Computed values

NbAlBa4O8 (Cmmm) was studied in DFT (r2SCAN), where its elastic stiffness constant C11 equals 218 GPa, its elastic stiffness constant C12 equals 75.7 GPa, its elastic stiffness constant C13 equals 39.6 GPa, its elastic stiffness constant C22 equals 179 GPa, its elastic stiffness constant C23 equals 72.7 GPa and its elastic stiffness constant C33 equals 218 GPa. YMn2Ga4 (I4/mmm) was studied in DFT (r2SCAN), where its formation enthalpy equals -0.39 eV per atom.